Computed values

## amorphous gallium zinc oxide with an atomic Ga:Zn ratio of 1:2, O atom (bonded to 2 Ga and 2 Zn; 3.64 Å from the defect) at interstitial H (charge -1; as a hydroxyl; nearest metals Zn at 2.4 Å, Zn at 2.5 Å, Zn at 2.6 Å, Zn at 2.6 Å and Ga at 3.2 Å)
LAK on r²SCAN geometries results
remark: such values missed their lab check; a learned potential made the glass; metals trap two of the electrons, and in HSE06 such forms are almost never as stable as charge +1; includes a lasting rearrangement of the glass
quadrupole coupling C_Q of ¹⁷O: 3.05 MHz

## amorphous gallium zinc oxide with an atomic Ga:Zn ratio of 5:1, O atom (bonded to 3 Ga; 3.01 Å from the defect) at an O vacancy (charge 0; the missing O was bonded to 3 Ga; nearest metals Ga at 1.5 Å, Ga at 1.7 Å, Ga at 2.4 Å, Ga at 3.1 Å and Ga at 3.4 Å)
LAK on r²SCAN geometries results
remark: such values missed their lab check; a learned potential made the glass
quadrupole coupling C_Q of ¹⁷O: 5.10 MHz

## amorphous indium zinc oxide with an atomic In:Zn ratio of 5:1, O atom (bonded to 4 In; 3.51 Å from the defect) at an O vacancy with one H 3.4 Å away (charge -1; as H on metal; the missing O was bonded to 3 In and 1 Zn; the metals nearest to the vacant site are In at 1.7 Å, In at 2.0 Å, In at 2.4 Å, In at 2.5 Å and Zn at 3.7 Å)
DFT-r2SCAN results
remark: such values missed their lab check; a learned potential made the glass; the structure isn't a minimum in HSE06; it may ionize in a larger cell; metals trap two of the electrons, and in HSE06 such forms are almost never as stable as charge +1
quadrupole coupling C_Q of ¹⁷O: 2.77 MHz
field-gradient asymmetry η: 0.69

## amorphous indium gallium oxide with an atomic In:Ga ratio of 1:2, O atom (bonded to 1 In and 3 Ga; 3.22 Å from the defect) at interstitial H (charge -1; as H on metal; nearest metals Ga at 1.6 Å, Ga at 2.0 Å, Ga at 2.9 Å, Ga at 3.0 Å and In at 3.1 Å)
DFT-r2SCAN results
remark: such values missed their lab check; a learned potential made the glass; usually not the lowest form at this charge; the sign means little, as η is near 1
quadrupole coupling C_Q of ¹⁷O: 3.22 MHz
field-gradient asymmetry η: 0.94